DFT results

formula	system	functional	minimum center–ligand bond length r(Ta–Cl) [Å]	maximum Ta–Cl distance (central atom to ligand) [Å]	d(Ta–N) [Å]	minimum bond angle θ(Cl–Ta–Cl) [°]	largest ∠Cl–Ta–Cl [°]	minimum Cl-Ta-N angle [°]
gaseous TaCl4(NMe2)	name: tetrachloro(dimethylamido)tantalum	ωB97X-D3(BJ)	2.310	2.338	1.900	87	167	96